Simulation summary

[DFT (r2SCAN)] HfNiAl (#74), (211) facet, no spin: surface energy = 2.02 J/m²
[DFT (r2SCAN)] La₂IrO₆ (#14), (102̄) facet: surface energy = 0.65 J/m²
[DFT (r2SCAN)] Mg₁₁Zn₄TiS₁₆ (#121), (211) facet (remark: may be polar): surface energy = 0.84 J/m²
[r²SCAN+rVV10] La₂Pd₁₂P₇ (#174), (101̄0) facet: surface energy = 1.23 J/m²
[DFT (r2SCAN)] Fe₂Pd₇ (#12), (310) facet: surface energy = 1.55 J/m²
[DFT (r2SCAN)] LiTa₃Os₄ (#141), (211) facet: surface energy = 3.20 J/m²
[DFT (r2SCAN)] BiSc(BO₃)₂ (#148), (101̄4) facet: surface energy = 0.63 J/m²
[DFT (r2SCAN)] CaCu5-type ThNi₅, (303̄1) facet: surface energy = 2.15 J/m²
[r²SCAN+rVV10] ordered GaSb₀.₂As₀.₈ (#4), (102) facet: surface energy = 0.70 J/m²
[DFT (r2SCAN)] Sr₂HfGeO₆ (#87), (211) facet: surface energy = 1.37 J/m²
[DFT (r2SCAN)] CaPaSb₂ (#123), (001) facet: surface energy = 0.64 J/m²
[r²SCAN+rVV10] Pt₆CuTe (#225), (110) facet: surface energy = 1.37 J/m²
[DFT (r2SCAN)] Gd2VO2Se2 (R-3m), (01-12) surface, another cut (remark: may be polar): surface energy = 1.15 J/m²
[DFT (r2SCAN)] wolframite-type scandium orthotantalate, (010) facet: surface energy = 1.05 J/m²
[DFT (r2SCAN)] orthorhombic indium orthovanadate, (011) facet: surface energy = 0.72 J/m²
[DFT (r2SCAN)] KPt4Ge12 (Im-3), (100) surface: surface energy = 0.79 J/m²
[r²SCAN+rVV10] LaCu₃S₃ (#167), (112̄0) facet: surface energy = 0.71 J/m²
[DFT (r2SCAN)] LaCoSn2 (Cmcm), (110) surface: surface energy = 0.92 J/m²
[DFT (r2SCAN)] Cu2SiS3 (Imm2), (010) surface: surface energy = 0.33 J/m²
[r²SCAN+rVV10] Ru2ZnSn (P63/mmc), (11-20) surface: surface energy = 1.72 J/m²
[DFT (r2SCAN)] PbZrO3 (R3c), (11-26) surface: surface energy = 1.08 J/m²
[DFT (r2SCAN)] BaTh₂S₄ (#63), (001) facet: surface energy = 0.59 J/m²
[DFT (r2SCAN)] CuZn₇Ta₁₆O₄₈ (#12), (100) facet (remark: may be polar): surface energy = 1.17 J/m²
[DFT (r2SCAN)] La₂Lu₃YMoSb₂ (#38), (001) facet: surface energy = 0.99 J/m²